Crystal, Symmetry, System, Functional, Remark, Result
trigonal Hf3C2N, "P-3m1, trigonal", -, LDA, -, density of states within about 0.2 eV of the Fermi level 0.161 states/eV per atom
tetragonal Ag2Gd(1 1 0), "I4/mmm, tetragonal", t_film = 13.0 Å, PBEsol, -, work function 3.49 eV
orthorhombic WZrMn2O8, "Cmmm, orthorhombic", -, PBEsol, not the ground state, lowest optical phonon at the zone centre (negative if imaginary) 45.53 cm⁻¹
NaScP2S6, Fdd2, "Ge substituting for P, 12.5% Ge", PBEsol, -, net spin moment of the cell 1 μB; largest spin moment on one atom 0.079 μB